DFT results

| crystal | symmetry | functional | hole effective mass m_h* harmonically averaged over directions [m₀] |
|---|---|---|---|
| AlGeTe3 | #162 | DFT-r2SCAN | 0.324 |